the gas-phase dissociation RuF2(CO)⁺ → RuF2⁺ + CO by ωB97M-V//ωB97X-D3(BJ) (remark: not checked against measurements) → dissociation energy D_0 1.91 eV
rutile TiO2 with 1 Zr for Ti in 8 formula units, (101) film clamped to the lattice of RuO2, space group P1, the ideal rutile cell's axes by DFT-LDA (remark: not checked against measurements; for one orientation of the dopants) → a 4.595 angstrom, length of lattice vector b 4.430 angstrom, lattice parameter c 2.976 angstrom, unit-cell volume per formula unit (V/Z) 30.27 Å3, maximum lattice angle deviation from 90° 1.8 deg
step in which adsorbed CH₃C(CH)O and adsorbed O react to give adsorbed CH₃C(C)O and adsorbed OH on Ru(101̄5) by rev-vdW-DF2 (remark: not checked against measurements) → reaction energy with each species adsorbed separately -0.43 eV
asymmetric (2̄ 0 1)/(9̄ 1 2) interface between θ-CuAl₂ grains misoriented by 45° by r2SCAN meta-GGA → excess volume per area, ΔV/A -0.01 angstrom, minimum Al–Al separation 2.60 angstrom, nearest-neighbor Al-Cu distance (shortest) 2.39 angstrom, minimum Cu–Cu separation 2.39 angstrom
polar orthorhombic (Pca21) Hf0.5Zr0.5O2 with La on 6.25% of the cation sites and compensating vacancies on 1.56% of the O sites, (111) film at -1% biaxial strain, one quasi-random Hf15Zr15La2O63 cell, uniform polarization reversal with oxygen crossing the cation planes, through Pbcm by HSE06 on r2SCAN+rVV10 geometries → calculated band gap (at the transition state) 5.02 eV
gaseous Mo(MeCp)2, name: bis(methylcyclopentadienyl)molybdenum by ωB97X-D3(BJ) → shortest center-to-ligand Mo-C distance 2.244 angstrom, longest centre–ligand distance r_max(Mo–C) 2.341 angstrom, MeCp-Mo-MeCp angle 179 degrees
a-InGaZnO₄ (cooling rate 270 K/ps), O atom (neighbours Ga at 1.89 Å (which has 4 O), Ga at 1.92 Å (4 O), In at 2.37 Å (6 O), In at 2.38 Å (4 O); 2.63 Å from the defect) at an O vacancy (charge +1; the missing O was bonded to 2 In and 1 Ga; nearest metals In at 2.0 Å, In at 2.1 Å, Ga at 2.3 Å, Ga at 3.5 Å and In at 3.8 Å) by LAK on r2SCAN geometries (remark: not checked against measurements; a learned potential made the glass; this form is never the stable one in HSE06) → A_iso(¹⁷O) -68.7 MHz, principal ¹⁷O hyperfine coupling constant of smallest magnitude -58.9 MHz, oxygen-17 principal hyperfine parameter A of intermediate magnitude -59.2 MHz, principal ¹⁷O hyperfine coupling constant of largest magnitude -87.9 MHz
O vacancy in amorphous In–Ga–O with a cation ratio In:Ga of 1:5, simulation cell of 180 atoms, sample ID 2 by HISS (remark: a learned potential made the glass; not checked against measurements) → long-range migration enthalpy Em from the ground-state site, q = +2 1.55 eV
perovskite (SrTiO₃)_4 containing 1 substitutional Ge at Ti positions, space group P4/m, zero stress by GGA-PBEsol (remark: not checked against measurements) → lowest optical phonon frequency at q = 0 (20-atom cell, no non-analytic correction) 45 cm⁻¹, Gamma-point frequency of the top optical branch (20-atom cell, nonanalytic term omitted) 823 cm⁻¹
separation of gas-phase P(OH) into neutral P and OH fragments by B2GP-PLYP-D3(BJ)//ωB97X-D3(BJ) (remark: not checked against measurements) → BDE(0 K) 3.70 eV
hydrolysis of the Ge–Sn bond in the GeSn cluster model GeF₃-SnH₃ by H2O in aqueous solution, associative pathway in pure water, 3 extra explicit H2O by PBE0-D3(BJ)/SMD//B3LYP-D4 (remark: this method missed its lab check; the change with temperature is unreliable) → decadic logarithm of the Eyring–Polanyi rate per bond in s⁻¹ at 80 °C in neat water -12.8, decadic logarithm of the Eyring–Polanyi rate per bond in s⁻¹ at 160 °C in neat water -9.9
pristine TiN(100), reaction AlMe3 → C3H8Al* + H* (by C-H scission, with the H going to the surface's N; AlMe3 = trimethylaluminium), 1.16 nm² periodic slab model by r2SCAN+rVV10 → Bader charge of the reacting Ti atom at the transition state 1.87 e, Bader charge of the reacting N atom at the transition state -1.74 e, Bader charge of the reacting C atom at the transition state -1.13 e, Bader charge of the reacting H atom at the transition state 0.36 e
the reaction Al(C2H5)3Cl* → Al(C2H5)2Cl* + C2H5* on Al/Rh-terminated RhAl(110) by rev-vdW-DF2 (remark: this method missed its lab check) → activation barrier relative to the adsorbed reactant 0.18 eV
the gas-phase dissociative electron attachment e⁻ + AlCl2(dmae) → AlCl2⁻ + dmae, dmae: 2-dimethylaminoethoxo by B2GP-PLYP-D3(BJ)//ωB97X-D3(BJ) (remark: not checked against measurements) → thermodynamic threshold (T = 0 K) 4.02 eV
amorphous TiO2 with 4.1 OH per nm², tetrakis(dimethylamido)hafnium adsorbed on a full inhibitor layer of acetylacetone (enol) (bound by Hacac + OH* → C5H7O2* + H2O; 2.0 per nm²), less one molecule per cell,, 1.46 nm² cell by transition-state theory on HSE06-D3(BJ)//r2SCAN+rVV10 (remark: not checked against measurements; one patch of a glass that a learned potential made; with estimated vibrations) → Arrhenius E_des for intact molecular desorption at 250 °C 1.80 eV, log10 of the molecular desorption rate constant in s⁻¹ at 150 °C 2.5, log10 of the molecular desorption rate constant in s⁻¹ at 250 °C 6.6, log10 of the molecular desorption rate constant in s⁻¹ at 350 °C 9.4
gaseous Rh(C4H6), name: (butadiene)rhodium by CCSD(T)//ωB97X-D3(BJ) (remark: not checked against measurements; a ground state's spin is unsure) → AEA 0.65 eV, anion vertical electron detachment energy (VEDE) 0.83 eV